First-principles data

At the r2SCANh level, Rb2NbSCl5 (space group Cm) shows an enthalpy of formation of -1.83 eV atom⁻¹.
At the r2SCAN meta-GGA level, BaTaO2N (space group Pmc21) shows an enthalpy of formation of -2.65 eV atom⁻¹.
Experiment gives MoS2 (molybdenite, C7, P63/mmc) a formation enthalpy of -276.1 kJ/mol (298.15 K). At the DFT (PBE) level, MoS2 (molybdenum(IV) sulfide) (space group F-43m) shows an enthalpy of formation of -0.63 eV atom⁻¹.
At the r2SCAN+rVV10 level, NaMn2CrO6 (space group P63/mcm) shows an enthalpy of formation of -2.17 eV atom⁻¹.
According to DFT (PBE), YCo4As3 (space group P4/mmm) has an enthalpy of formation of -0.46 eV atom⁻¹.
According to DFT (PBE), NbSb2 (niobium diantimonide) (space group C2/m) has an enthalpy of formation of -0.27 eV atom⁻¹.
At the r2SCAN meta-GGA level, Rb2PbTa2O7 (space group Fmm2) shows an enthalpy of formation of -2.59 eV atom⁻¹.
According to DFT (PBE), GdVN2S (space group Cmcm) has an enthalpy of formation of -1.24 eV atom⁻¹.
At the DFT (PBE) level, NiMnFeF6 (space group P312) shows an enthalpy of formation of -1.94 eV atom⁻¹.
At the HSE06+D3 level, CsTlO2 (space group P63/mmc) shows an enthalpy of formation of -0.99 eV atom⁻¹.
According to r2SCAN+rVV10, BaPbO2 (space group Cc) has an enthalpy of formation of -2.11 eV atom⁻¹.
At the r2SCAN meta-GGA level, Ac3NS3 (space group Pmmn) shows an enthalpy of formation of -2.18 eV atom⁻¹.